We ran r2SCAN+rVV10 on Sn2TaO6 (P-3, #147) and found that its volume per atom is 12.9 Å3/atom.
We ran r2SCAN+rVV10 on Y2Se3 (Immm, #71) (NM calculation) and found that its volume per atom is 28.9 Å3/atom.
We ran r2SCAN+rVV10 on AgTaSb2Te6 (P-3m1, #164) and found that its volume per atom is 29.8 Å3/atom.
We ran r2SCAN on Ga2N (P2221, #17) and found that its magnetic moment is 0.00 μB per atom.
We ran r2SCAN on Cr6Ga2GeCN2 (Cmcm, #63) and found that its heat of formation is -0.31 eV atom⁻¹.
We ran r2SCAN+rVV10 on FeTa2Te6 (C2/m, #12) and found that its heat of formation is -0.31 eV atom⁻¹.
We ran HSE06 with spin-orbit coupling on HgCd2TeSe2 (Imm2) and found that its difference between the direct and fundamental band gaps (HSE06+SOC) is 0.00 eV and its SOC-induced band gap narrowing (HSE06) is 0.16 eV.
We ran r2SCAN on V3MnO (P4/mmm) and found that its bulk modulus K is 121 GPa.